Simulation summary

| formula | space group | case | theory | remark | surface formation energy [J m⁻²] |
|---|---|---|---|---|---|
| (010)-oriented Ge2IrPt surface | #26 | t_film = 12.5 Å | DFT (PBE) | - | 1.60 |
| W2GeSi3 | Cmmm | (010) surface, 7.9 Å film | DFT (PBEsol) | - | 2.38 |
| MnFePtNi | R3m | (11-20) surface, 8.0 Å film | DFT (r2SCAN) | not the ground state; doubtful: it includes the strain energy of another functional's geometry | 2.01 |
| (110)-oriented Cu4OSe surface | #215 | t_film = 9.9 Å | DFT (PBEsol) | - | 0.21 |